Simulation summary

1. Hg6Cd (space group R-3): LDA magnetic moment per atom 0.0 μB per atom
2. Pb$_{8}$S$_{11}$ (space group C2), temperature: 300, bands: hse06, carriers: holes, doping: 19: AMSET (r2SCAN's bands fitted to HSE06's, with spin-orbit coupling) AMSET hole drift mobility at room temperature 51 cm2/V·s, AMSET hole mobility along the second-best axis at room temperature 46 cm2/V·s, fraction of hole scattering due to polar phonons in the pure crystal at room temperature 96 %, 1/τ$_{POP}$ (holes, pure crystal, 300 K) 72.5 per ps, hole drift mobility μ computed using AMSET at a carrier density of 10¹⁹ cm⁻³ and 300 K 95 cm2/V·s, AMSET electrical conductivity at room temperature for a hole concentration of 10¹⁹ cm⁻³ 152 S/cm
3. O$_{5}$TiTlV (space group Pna2$_{1}$): r2SCAN+U magnetic moment per atom 0.0 μB per atom
4. GeMg$_{2}$Te$_{4}$ (space group Pnma), temperature: 900, bands: hse06, carriers: holes, doping: 19: AMSET without the carriers' screening of phonons (r2SCAN's bands fitted to HSE06's, with spin-orbit coupling) AMSET hole drift mobility at T = 900 K 6 cm2/V·s, AMSET hole mobility along the second-best axis at 900 K 5 cm2/V·s, fraction of hole scattering due to polar phonons in the pure crystal at 900 K 95 %, 1/τ$_{POP}$ (holes, pure crystal, 900 K) 248.4 per ps, hole drift mobility μ computed using AMSET at a carrier density of 10¹⁹ cm⁻³ and 900 K 5 cm2/V·s, AMSET electrical conductivity at 900 K for a hole concentration of 10¹⁹ cm⁻³ 8 S/cm